alpha-cristobalite SiO2 (101) surface carrying 4.9 × 10¹⁴ single silanols/cm², band of the O-H stretch of weakly hydrogen-bonded OH bonded to Hf and Si (mixed with the O-H stretch of hydrogen-bonded OH bonded to Si; one mode per cell) at the reacting site after the step O-HfCl3* + Me2NNH2 → O-HfCl2(NHNMe2)* + HCl (earlier: HfCl4 binds at O-H and loses Cl as HCl), 1.6 nm² cell by PBEsol (remark: such values missed their lab check in r2SCAN+rVV10; the product may have lower forms) -> harmonic wavenumber 3549 cm-1